Simulation summary

| Crystal | Space group | Theory | Result |
|---|---|---|---|
| barium aluminum phosphide Ba3AlP3 | Pnma, #62 | r2SCAN+rVV10 shifted to the HSE06 gap | refractive index at long wavelengths 2.87; electronic permittivity 8.24; refractive index at 589 nm 3.41; birefringence at long wavelengths 0.105; birefringence at 589 nm 0.181; onset of direct absorption at 1 per μm 1.51 eV |
| C24H28B2N4Ni | P-1, #2 | r2SCAN+rVV10 shifted to the HSE06 gap | refractive index at long wavelengths 1.75; electronic permittivity 3.07; refractive index at 589 nm 1.79; birefringence at long wavelengths 0.183; birefringence at 589 nm 0.197; Abbe number 30 |
| rubidium copper sulfide RbCu3S2 | C2/m, #12 | r2SCAN shifted to the HSE06 gap | refractive index at long wavelengths 2.60; electronic permittivity 6.74; refractive index at 589 nm 2.95; birefringence at long wavelengths 0.192; birefringence at 589 nm 0.379; onset of direct absorption at 1 per μm 1.67 eV |
| Rb4PaF10 | C2/m | r2SCAN shifted to the HSE06 gap | refractive index at long wavelengths 1.47; electronic permittivity 2.16; refractive index at 589 nm 1.48; birefringence at long wavelengths 0.078; birefringence at 589 nm 0.094; Abbe number 43 |
| C9H14N4O4 | P2_1, #4 | r2SCAN+rVV10 shifted to the HSE06 gap | refractive index at long wavelengths 1.69; electronic permittivity 2.85; refractive index at 589 nm 1.71; birefringence at long wavelengths 0.275; birefringence at 589 nm 0.310; Abbe number 34 |
| (H3O)NO3 | Pna2_1, #33 | r2SCAN+rVV10 shifted to the HSE06 gap | refractive index at long wavelengths 1.59; electronic permittivity 2.53; refractive index at 589 nm 1.61; birefringence at long wavelengths 0.241; birefringence at 589 nm 0.255; Abbe number 45 |
| Ag3WCl8 | C222 | r2SCAN+U+rVV10 shifted to the HSE06 gap | refractive index at long wavelengths 2.22; electronic permittivity 4.91; refractive index at 589 nm 2.33; birefringence at long wavelengths 0.085; birefringence at 589 nm 0.093; onset of direct absorption at 1 per μm 1.19 eV |
| manganese chromium titanium oxide MnCr2TiO6 | R3, #146 | r2SCAN+U shifted to the HSE06 gap | refractive index at long wavelengths 2.31; electronic permittivity 5.34; refractive index at 589 nm 2.43; birefringence at long wavelengths 0.040; birefringence at 589 nm 0.039; Abbe number 13 |
| Ce4Mn4O11 | Pm | r2SCAN+U shifted to the HSE06 gap | refractive index at long wavelengths 2.34; electronic permittivity 5.49; refractive index at 589 nm 2.68; birefringence at long wavelengths 0.309; birefringence at 589 nm 0.622; onset of direct absorption at 1 per μm 2.11 eV |
| C16H20Cu2MgN2O22 | P-1, #2 | r2SCAN+rVV10 shifted to the HSE06 gap | refractive index at long wavelengths 1.77; electronic permittivity 3.14; refractive index at 589 nm 1.83; birefringence at long wavelengths 0.473; birefringence at 589 nm 0.546; Abbe number 18 |
| rubidium barium protactinium oxide Rb2BaPa2O7 | I4/mmm, #139 | r2SCAN shifted to the HSE06 gap with spin–orbit coupling | refractive index at long wavelengths 1.86; electronic permittivity 3.44; refractive index at 589 nm 1.89; birefringence at long wavelengths 0.046; birefringence at 589 nm 0.046; Abbe number 40 |
| RbK2CdBr5 | I4/mcm | r2SCAN+rVV10 shifted to the HSE06 gap | refractive index at long wavelengths 1.74; electronic permittivity 3.03; refractive index at 589 nm 1.78; birefringence at long wavelengths 0.022; birefringence at 589 nm 0.025; Abbe number 30 |